Simulation summary

| Crystal | Case | Theory | Remark | Result |
|---|---|---|---|---|
| hydrogenated amorphous silicon carbide (a-SiC:H, 42 at.% H, Si40C44H60 cell) | reaction Si-H + NH3 → Si-NH2 + H2 of one molecule with one Si-H bond, at one 1.49 Å bond picked as typical, with the attacked Si bonded to 1 H, 2 C and 1 Si, and the leaving H to 1 Si | transition-state theory on r2SCAN+rVV10 | not checked against measurements; the glass is a bond-switching model; no tunnelling or back reaction | log10(A/s⁻¹) at 900 °C (ZPE term included in A) 12.0 |
| OSG network (SiCOH) of composition Si27C18O45H54 with 1.5 silicon atoms per CH3 group | reaction Si-O + HCl → Si-Cl + H-O of one molecule with one Si-O bond, at one 1.65 Å bond picked for a low transition state, with the attacked Si bonded to 3 O and 1 C, and the leaving O to 2 Si at an angle of 127° to the bond | transition-state theory on r2SCAN+rVV10 | not checked against measurements; the glass is a bond-switching model; rough, as the saddle's unstable mode wasn't resolved; no tunnelling or back reaction | log10(A/s⁻¹) at 900 °C (ZPE term included in A) 11.8 |
| amorphous hydrogenated silicon-rich nitride (SiN:H) with 13 atomic percent hydrogen (simulation cell Si52N56H16) | reaction Si-N + NH3 → Si-NH2 + H-N of one molecule with one Si-N bond, at one 1.78 Å bond picked for a low transition state, with the attacked Si bonded to 3 N and 1 Si, and the leaving N to 3 Si at angles of 103° and 113° to the bond | transition-state theory on r2SCAN+rVV10 | not checked against measurements; the glass is a bond-switching model; no tunnelling or back reaction | log10(A/s⁻¹) at 900 °C (ZPE term included in A) 13.8 |
| amorphous phase of SiO2 | reaction Si-O + HCl → Si-Cl + H-O of one molecule with one Si-O bond, at one 1.62 Å bond picked as typical, with the attacked Si bonded to 4 O, and the leaving O to 2 Si at an angle of 140° to the bond | transition-state theory on r2SCAN+rVV10 | not checked against measurements; a learned potential made the glass; the attacked bond doesn't fully break; no tunnelling or back reaction | log10(A/s⁻¹) at 900 °C (ZPE term included in A) 10.6 |
| organosilica glass (SiCOH) with equimolar CH3 and Si (model composition Si22C22O33H66) | reaction Si-CH3 + H2O → Si-OH + CH4 of one molecule with one Si-CH3 bond, at one 1.85 Å bond picked for a low transition state, with the attacked Si bonded to 2 O and 2 C, and the leaving C to 3 H and 1 Si at angles of 111°, 111° and 113° to the bond | transition-state theory on r2SCAN+rVV10 | not checked against measurements; the glass is a bond-switching model; no tunnelling or back reaction | log10(A/s⁻¹) at 900 °C (ZPE term included in A) 11.8 |
| fluorosilicate glass (SiOF) with 7% F (modelled as Si36F8O68) | reaction Si-F + H2 → Si-H + HF of one molecule with one Si-F bond, at one 1.58 Å bond picked as typical, with the attacked Si bonded to F at 1.58, O at 1.61, O at 1.61 and O at 1.61 Å, and the leaving F to 1 Si | transition-state theory on r2SCAN+rVV10 | not checked against measurements; the glass is a bond-switching model; no tunnelling or back reaction | log10(A/s⁻¹) at 900 °C (ZPE term included in A) 9.8 |
| non-crystalline SiCN hydrogenated to 39 at.% H (cell formula Si36N22C28H54) | reaction Si-CH3 + HF → Si-F + CH4 of one molecule with one Si-CH3 bond, at one 1.86 Å bond picked for a low transition state, with the attacked Si bonded to 2 N and 2 C, and the leaving C to 3 H and 1 Si at angles of 110°, 111° and 112° to the bond | transition-state theory on r2SCAN+rVV10 | not checked against measurements; the glass is a bond-switching model; no tunnelling or back reaction | log10(A/s⁻¹) at 900 °C (ZPE term included in A) 12.5 |
| amorphous Si28B6P4O75 (BPSG, 3 B : 2 P : 14 Si) | reaction Si-O + H2O → Si-OH + H-O of one molecule with one Si-O bond, at one 1.62 Å bond picked as typical, with the attacked Si bonded to 4 O, and the leaving O to 2 Si at an angle of 143° to the bond | transition-state theory on r2SCAN+rVV10 | not checked against measurements; the glass is a bond-switching model; rough, as the saddle's unstable mode wasn't resolved; no tunnelling or back reaction | log10(A/s⁻¹) at 25 °C (ZPE term included in A) 12.5; common logarithm of the rate constant in s⁻¹ at T = 400 °C, given a molecule neighboring the bond -0.2; log10 of the rate in s⁻¹, normalized per bond, at the equilibrium gas loading for 1 bar and 400 °C -5.4; log10(A/s⁻¹) at 400 °C (ZPE term included in A) 12.0; common logarithm of the rate constant in s⁻¹ at T = 900 °C, given a molecule neighboring the bond 4.8; log10 of the rate in s⁻¹, normalized per bond, at the equilibrium gas loading for 1 bar and 900 °C -1.0 |
| Si32P4O74 supercell representing PSG with Si/P = 8 | reaction Si-O + HBr → Si-Br + H-O of one molecule with one Si-O bond, at one 1.63 Å bond picked for a low product, with the attacked Si bonded to 4 O, and the leaving O to 2 Si at an angle of 137° to the bond | transition-state theory on r2SCAN+rVV10 | not checked against measurements; the glass is a bond-switching model; rough, as the saddle's unstable mode wasn't resolved; no tunnelling or back reaction | log10(A/s⁻¹) at 25 °C (ZPE term included in A) 9.9; common logarithm of the rate constant in s⁻¹ at T = 400 °C, given a molecule neighboring the bond -9.7; log10 of the rate in s⁻¹, normalized per bond, at the equilibrium gas loading for 1 bar and 400 °C -12.7; log10(A/s⁻¹) at 400 °C (ZPE term included in A) 10.3; common logarithm of the rate constant in s⁻¹ at T = 900 °C, given a molecule neighboring the bond -1.1; log10 of the rate in s⁻¹, normalized per bond, at the equilibrium gas loading for 1 bar and 900 °C -5.2 |
| SiO2 (amorphous, Si:OH = 6:1, model formula Si36O75H6) | reaction Si-O + H2 → Si-H + H-O of one molecule with one Si-O bond, at one 1.61 Å bond picked as typical, with the attacked Si bonded to 4 O, and the leaving O to 2 Si at an angle of 134° to the bond | transition-state theory on r2SCAN+rVV10 | not checked against measurements; the glass is a bond-switching model; no tunnelling or back reaction | log10(A/s⁻¹) at 900 °C (ZPE term included in A) 9.8 |
| organosilicate glass (SiCOH) with 25% of the bridging O atoms replaced by CH2 (Si32C16O48H32 supercell) | reaction Si-O + H2 → Si-H + H-O of one molecule with one Si-O bond, at one 1.63 Å bond picked as typical, with the attacked Si bonded to 4 O, and the leaving O to 2 Si at an angle of 144° to the bond | transition-state theory on r2SCAN+rVV10 | not checked against measurements; the glass is a bond-switching model; no tunnelling or back reaction | log10(A/s⁻¹) at 25 °C (ZPE term included in A) 8.7; common logarithm of the rate constant in s⁻¹ at T = 400 °C, given a molecule neighboring the bond -13.4; log10 of the rate in s⁻¹, normalized per bond, at the equilibrium gas loading for 1 bar and 400 °C -15.3; log10(A/s⁻¹) at 400 °C (ZPE term included in A) 8.8; common logarithm of the rate constant in s⁻¹ at T = 900 °C, given a molecule neighboring the bond -4.0; log10 of the rate in s⁻¹, normalized per bond, at the equilibrium gas loading for 1 bar and 900 °C -6.0 |
| SiOCN (amorphous, 11 at% H, model formula Si40O40N18C10H14) | reaction Si-C + HF → Si-F + H-C of one molecule with one Si-C bond, at one 1.84 Å bond picked as typical, with the attacked Si bonded to 1 O and 3 C, and the leaving C to 2 H and 2 Si at angles of 105°, 109° and 114° to the bond | transition-state theory on r2SCAN+rVV10 | not checked against measurements; the glass is a bond-switching model; no tunnelling or back reaction | log10(A/s⁻¹) at 900 °C (ZPE term included in A) 13.8 |
| amorphous phase of GeO2 | reaction Ge-O + HF → Ge-F + H-O of one molecule with one Ge-O bond, at one 1.73 Å bond picked for a low transition state, with the attacked Ge bonded to 4 O, and the leaving O to 2 Ge at an angle of 130° to the bond | transition-state theory on r2SCAN+rVV10 | not checked against measurements; a learned potential made the glass; other bonds change too; rough, as the saddle's unstable mode wasn't resolved; the attacked bond doesn't fully break; no tunnelling or back reaction | log10(A/s⁻¹) at 900 °C (ZPE term included in A) 12.6 |
| amorphous phase of GeS2 | reaction S-S + HF → S-F + H-S of one molecule with one S-S bond, at one 2.06 Å bond picked for a low transition state, with the attacked S bonded to 2 S, and the leaving S to 1 S and 1 Ge at an angle of 96° to the bond | transition-state theory on r2SCAN+rVV10 | not checked against measurements; a learned potential made the glass; other bonds change too; no tunnelling or back reaction | log10(A/s⁻¹) at 25 °C (ZPE term included in A) 12.4; common logarithm of the rate constant in s⁻¹ at T = 400 °C, given a molecule neighboring the bond -4.4; log10 of the rate in s⁻¹, normalized per bond, at the equilibrium gas loading for 1 bar and 400 °C -8.0; log10(A/s⁻¹) at 400 °C (ZPE term included in A) 11.8; common logarithm of the rate constant in s⁻¹ at T = 900 °C, given a molecule neighboring the bond 2.3; log10 of the rate in s⁻¹, normalized per bond, at the equilibrium gas loading for 1 bar and 900 °C -2.1 |
| amorphous phase of Si2N2O | reaction Si-N + H2O → Si-OH + H-N of one molecule with one Si-N bond, at one 1.79 Å bond picked for a low transition state, with the attacked Si bonded to 4 N, and the leaving N to 3 Si at angles of 93° and 156° to the bond | transition-state theory on r2SCAN+rVV10 | not checked against measurements; a learned potential made the glass; no tunnelling or back reaction | log10(A/s⁻¹) at 25 °C (ZPE term included in A) 14.0; common logarithm of the rate constant in s⁻¹ at T = 400 °C, given a molecule neighboring the bond 9.9; log10 of the rate in s⁻¹, normalized per bond, at the equilibrium gas loading for 1 bar and 400 °C 5.2; log10(A/s⁻¹) at 400 °C (ZPE term included in A) 13.0; common logarithm of the rate constant in s⁻¹ at T = 900 °C, given a molecule neighboring the bond 10.9; log10 of the rate in s⁻¹, normalized per bond, at the equilibrium gas loading for 1 bar and 900 °C 5.1 |
| hydrogenated amorphous silicon nitride (a-SiN:H, 20 at.% H, Si44N62H26 supercell) | reaction Si-H + NH3 → Si-NH2 + H2 of one molecule with one Si-H bond, at one 1.48 Å bond picked as typical, with the attacked Si bonded to H at 1.48, N at 1.71, N at 1.75 and N at 1.75 Å, and the leaving H to 1 Si | transition-state theory on r2SCAN+rVV10 | not checked against measurements; the glass is a bond-switching model; the highest of 2 saddles; rough, as the saddle's unstable mode wasn't resolved; no tunnelling or back reaction | log10(A/s⁻¹) at 900 °C (ZPE term included in A) 11.6 |